Computed values

We ran LAK on r2SCAN geometries on an O atom (bonded to 2 In, 1 Ga and 1 Zn; 3.90 Å from the defect) at an O vacancy holding one H (charge -1; as H on metal; the missing O was bonded to 3 In and 1 Zn; nearest metals In at 1.7 Å, Zn at 2.1 Å, In at 2.5 Å, In at 2.6 Å and In at 3.4 Å) in In-Ga-Zn oxide (amorphous, 5:1:3 metal atomic ratio) (remark: such values missed their lab check; a learned potential made the glass; it may ionize in a larger cell; metals trap two of the electrons, and in HSE06 such forms are almost never as stable as charge +1) and found that its ¹⁷O quadrupole coupling C_Q (eQV_zz/h) is -2.98 MHz.
When an O atom (of a hydroxyl; neighbours Ga at 1.95 Å (which has 4 O), Ga at 2.17 Å (5 O), Zn at 2.20 Å (5 O); H at 0.976 Å; 0.98 Å from the defect) at interstitial H (charge +1; as a hydroxyl; nearest metals Ga at 2.4 Å, Ga at 2.6 Å, Zn at 2.6 Å, Zn at 2.9 Å and Ga at 3.0 Å) in amorphous InGaZnO₄ with a low mass density of 5.53 g cm⁻³ is calculated with DFT (r2SCAN) (remark: such values missed their lab check; a learned potential made the glass; the sign means little, as η is near 1), the ¹⁷O quadrupole coupling C_Q (eQV_zz/h) is -6.04 MHz and the asymmetry parameter η of the electric field gradient tensor is 0.97.
When an O atom (bonded to 1 In and 2 Zn at 2.00 to 2.05 Å) in In-Ga-Zn oxide (amorphous, 5:1:6 metal atomic ratio) (undefected host, quenched structure no. 4) is calculated with DFT (r2SCAN) (remark: such values missed their lab check; a learned potential made the glass), the ¹⁷O quadrupole coupling C_Q (eQV_zz/h) is -4.01 MHz and the asymmetry parameter η of the electric field gradient tensor is 0.51.
We ran LAK on r2SCAN geometries on an O atom (bonded to 2 In and 2 Zn; 3.96 Å from the defect) at an O vacancy (charge 0; the missing O was bonded to 2 In and 2 Zn; nearest metals In at 1.7 Å, Zn at 2.3 Å, In at 2.5 Å, Zn at 2.6 Å and Zn at 3.1 Å) in amorphous InZnO_x (In/Zn = 1/3) (remark: such values missed their lab check; a learned potential made the glass; it may ionize in a larger cell; includes a lasting rearrangement of the glass) and found that its ¹⁷O quadrupole coupling C_Q (eQV_zz/h) is -2.13 MHz.
We ran DFT (r2SCAN) on an O atom (bonded to 1 In, 1 Ga and 1 Zn; 2.66 Å from the defect) at interstitial H (charge +1; as a hydroxyl; nearest metals Ga at 2.4 Å, In at 2.6 Å, In at 2.6 Å, Zn at 2.7 Å and Zn at 2.9 Å) in In-Ga-Zn oxide (amorphous, 1:3:6 metal atomic ratio) (remark: such values missed their lab check; a learned potential made the glass) and found that its ¹⁷O quadrupole coupling C_Q (eQV_zz/h) is 5.04 MHz and its asymmetry parameter η of the electric field gradient tensor is 0.77.
We ran HSE06 on r2SCAN geometries on an O atom (bonded to 3 Ga; 3.66 Å from the defect) at an O vacancy holding two H (charge +2; as one H on metal and a hydroxyl; the missing O was bonded to 3 Ga; nearest metals Ga at 1.6 Å, Ga at 2.0 Å, Ga at 2.3 Å, Zn at 3.1 Å and Ga at 3.2 Å) in amorphous GaZnO_x (Ga/Zn = 2/1) (remark: such values missed their lab check; a learned potential made the glass) and found that its ¹⁷O quadrupole coupling C_Q (eQV_zz/h) is 5.70 MHz.
When an O atom (bonded to 2 In and 1 Ga; 3.67 Å from the defect) at interstitial H (charge +1; as a hydroxyl; nearest metals Zn at 2.4 Å, Zn at 2.5 Å, Ga at 2.6 Å, In at 2.7 Å and In at 2.8 Å) in In-Ga-Zn oxide (amorphous, 4:2:3 metal atomic ratio) is calculated with HSE06 on r2SCAN geometries (remark: such values missed their lab check; a learned potential made the glass), the ¹⁷O quadrupole coupling C_Q (eQV_zz/h) is 5.27 MHz.
We ran HSE06 on r2SCAN geometries on an O atom (bonded to 1 In and 2 Ga at 1.84 to 2.13 Å) in In-Ga-Zn oxide (amorphous, 1:3:2 metal atomic ratio) (undefected host, quenched structure no. 4) (remark: such values missed their lab check; a learned potential made the glass) and found that its ¹⁷O quadrupole coupling C_Q (eQV_zz/h) is 5.50 MHz.
We ran LAK on r2SCAN geometries on an O atom (bonded to 1 In, 1 Ga and 1 Zn; 3.78 Å from the defect) at an O vacancy (charge 0; the missing O was bonded to 2 In and 1 Zn; nearest metals In at 1.6 Å, In at 2.3 Å, Ga at 2.8 Å, Zn at 2.9 Å and Ga at 3.4 Å) in In-Ga-Zn oxide (amorphous, 3:2:1 metal atomic ratio) (remark: such values missed their lab check; a learned potential made the glass) and found that its ¹⁷O quadrupole coupling C_Q (eQV_zz/h) is -3.22 MHz.
We ran DFT (r2SCAN) on an O atom (bonded to 2 In and 2 Ga; to 2 In and 1 Ga without the defect; 3.99 Å from the defect) at an O vacancy holding two H (charge +2; as one H on metal and a hydroxyl; the missing O was bonded to 1 In and 2 Ga; nearest metals Ga at 1.8 Å, In at 2.1 Å, Ga at 2.2 Å, In at 3.3 Å and Ga at 3.6 Å) in amorphous In-Ga oxide (In:Ga = 1:2) (remark: such values missed their lab check; a learned potential made the glass; the structure isn't a minimum in HSE06) and found that its ¹⁷O quadrupole coupling C_Q (eQV_zz/h) is 3.15 MHz and its asymmetry parameter η of the electric field gradient tensor is 0.43.
When an O atom (bonded to 2 In and 1 Ga; 2.84 Å from the defect) at an O vacancy (charge 0; the missing O was bonded to 2 In and 1 Ga; nearest metals Ga at 1.6 Å, In at 2.0 Å, In at 2.2 Å, Ga at 3.0 Å and In at 3.5 Å) in amorphous InGaO_x (In/Ga = 3/1) is calculated with LAK on r2SCAN geometries (remark: such values missed their lab check; a learned potential made the glass), the ¹⁷O quadrupole coupling C_Q (eQV_zz/h) is 4.93 MHz.
When an O atom (bonded to 1 In, 1 Ga and 2 Zn; to 1 In, 1 Ga and 1 Zn without the defect; 3.54 Å from the defect) at an O vacancy holding one H (charge -1; as H on metal; the missing O was bonded to 2 In and 2 Zn; nearest metals Zn at 1.6 Å, In at 1.9 Å, Zn at 2.3 Å, In at 2.8 Å and Zn at 3.5 Å) in In-Ga-Zn oxide (amorphous, 1:1:2 metal atomic ratio) is calculated with HSE06 on r2SCAN geometries (remark: such values missed their lab check; a learned potential made the glass; metals trap two of the electrons, and in HSE06 such forms are almost never as stable as charge +1), the ¹⁷O quadrupole coupling C_Q (eQV_zz/h) is -1.19 MHz.
We ran LAK on r2SCAN geometries on an O atom (bonded to 1 In and 2 Ga at 1.87 to 2.02 Å) in amorphous InGaO_x (In/Ga = 1/1) (undefected host, quenched structure no. 3) (remark: such values missed their lab check; a learned potential made the glass) and found that its ¹⁷O quadrupole coupling C_Q (eQV_zz/h) is 4.77 MHz.
We ran DFT (r2SCAN) on an O atom (bonded to 3 Ga; 3.80 Å from the defect) at an O vacancy (charge 0; the missing O was bonded to 3 Ga; nearest metals Ga at 1.5 Å, Ga at 1.6 Å, Ga at 2.2 Å, Ga at 3.4 Å and Ga at 3.5 Å) in amorphous Ga2O3 (remark: such values missed their lab check; a learned potential made the glass) and found that its ¹⁷O quadrupole coupling C_Q (eQV_zz/h) is 5.26 MHz and its asymmetry parameter η of the electric field gradient tensor is 0.84.
When an O atom (bonded to 1 In and 3 Zn at 1.92 to 2.12 Å) in In-Ga-Zn oxide (amorphous, 2:1:2 metal atomic ratio) (undefected host, quenched structure no. 2) is calculated with r2SCAN with semicore states (remark: such values missed their lab check; a learned potential made the glass), the ¹⁷O quadrupole coupling C_Q (eQV_zz/h) is 1.79 MHz.
When an O atom (bonded to 3 In and 1 Zn; 2.83 Å from the defect) at an O vacancy (charge 0; the missing O was bonded to 1 In and 3 Zn; nearest metals Zn at 1.5 Å, Zn at 1.7 Å, In at 1.9 Å, Zn at 2.5 Å and Zn at 3.6 Å) in In-Ga-Zn oxide (amorphous, 1:1:4 metal atomic ratio) is calculated with HSE06 on r2SCAN geometries (remark: such values missed their lab check; a learned potential made the glass), the ¹⁷O quadrupole coupling C_Q (eQV_zz/h) is 2.35 MHz.